DFT results

When the IrRh₃(111) surface (Pm-3m, #221) (film 6.6 angstroms in thickness) is calculated with r²SCAN+SOC, the E_surf is 2.31 J m-2.